Computed values

rutile GeO2 (P42/mnm) with Mo on 4.17% of the Ge sites (1.5×10²¹ cm⁻³), periodic array of neutral dopants, at the undoped r2SCAN lattice, no spin-orbit coupling | LAK on r2SCAN geometries (remark: not checked against measurements) | mean energy of the lowest minority-spin Mo d level in the conduction band above the valence band edge 3.84 eV | bottom of the lowest minority-spin Mo d level in the conduction band, above the valence band edge 3.73 eV | lowest minority-spin Mo d CB resonance, upper edge above Ev 3.93 eV | electron filling of the lowest spin-minority Mo d-derived level in the conduction band 0.0 % | Mo site-projected fraction of the lowest minority-channel Mo d-like CB state 79 %